With r2SCAN meta-GGA, we obtain for Zn2Ga2O5 [No. 160] a conduction-band effective mass of 0.23 m0.

Calculations on ZrTiSi2O8 [No. 51] (2 + 2 superlattice) with DFT (PBEsol) yield a conduction-band effective mass of 2.79 m0.